DFT results

formula  space group  system  method  remark  specific surface energy [J m-2]
geikielite (MgTiO$_3$)  #148  (01$\bar{1}$2) surface  r²SCAN+rVV10  -  1.5
orthorhombic K2 Mn1 Se2 (100) surface  #72  -  r2SCAN  -  0.3
monoclinic Ag1 Ca1 Zn1 (11$\bar{2}$) surface  #12  -  r2SCAN  -  0.8
MgZnTeS  P3m1  (11-20) surface  r2SCAN  -  0.4
hexagonal Ba1 Cu1 Ge1 (10$\bar{1}$2) surface  #187  -  r2SCAN  -  0.8
monoclinic Cu1 Pr2 Rh2 (100) surface  #15  -  r2SCAN  -  1.2
tetragonal Cu6 Fe2 Pb3 S12 Zn1 (114) surface  #82  -  r2SCAN  -  0.4
melilite-type Na$_2$LiBe$_2$F$_7$ (111) surface  -  -  r²SCAN+rVV10  -  0.6
trigonal O6 Sr1 Te1 Zr1 (0001) surface  #149  -  r2SCAN  -  0.8
tetragonal B1 Nd1 Pt3 (111) surface  #99  -  r2SCAN  -  1.4
HfNbAs  Pnma  (210) surface  r2SCAN  -  1.8
Ti2GeC MAX phase  P63/mmc  (20-21) surface  r2SCAN  -  2.0
Pt3Se2  R32  (10-14) surface  r2SCAN  perhaps lowered by a distortion  0.6
monoclinic Au2 Cs1 Sn2 (100) surface  #12  -  r2SCAN  -  0.2
NiCoS4  P21/c  (100) surface  r2SCAN  -  0.6
tetragonal Ag1 Al1 Se4 Zn2 (110) surface  #82  -  r²SCAN+rVV10  -  0.7
tetragonal As4 Mg1 Sn2 Zn1 (101) surface  #82  -  r²SCAN+rVV10  -  0.8
PbBPO5  P3121  (10-10) surface  r2SCAN  -  0.5
hexagonal In12 O19 Sr1 (10$\bar{1}$3) surface  #194  -  r²SCAN+rVV10  perhaps lowered by a distortion  1.6
monoclinic Ge2 S2 Te1 (021) surface  #9  -  r²SCAN+rVV10  -  0.2
tetragonal Al4 Ni3 Pt1 (103) surface  #123  no spin  r2SCAN  -  1.7
rhombohedral Al1 O6 Sc3 (11$\bar{2}$3) surface  #148  -  r²SCAN+rVV10  -  1.7
monoclinic Ga1 Si3 Ti2 (130) surface  #5  -  r2SCAN  -  1.6
monoclinic Cd2 Fe1 O6 Sb1 (111) surface  #14  -  r2SCAN  -  1.2